Q: What does PBE0-D3(BJ) give for the gas-phase reaction NH2Cl → NHCl + H?
A: The N-H bond length to the leaving ligand in the reactant is 1.015 angstrom, the summed Wiberg-Mayer bond order to the departing ligand is 0.88, the relaxed bond stiffness (inverse compliance) of the bond being cleaved is 685 N/m, the q_Bader(leaving ligand) in the reactant is 0.39 e and the electronic dissociation energy to unrelaxed fragments is 404 kJ mol⁻¹.

Task: estimate the PBE0-D3(BJ) result for the gas-phase reaction NHF2 → NF2 + H.
Answer: N-H bond length to the leaving ligand in the reactant 1.026 angstrom, summed Wiberg-Mayer bond order to the departing ligand 0.85, relaxed bond stiffness (inverse compliance) of the bond being cleaved 638 N/m, q_Bader(leaving ligand) in the reactant 0.40 e and electronic dissociation energy to unrelaxed fragments 327 kJ mol⁻¹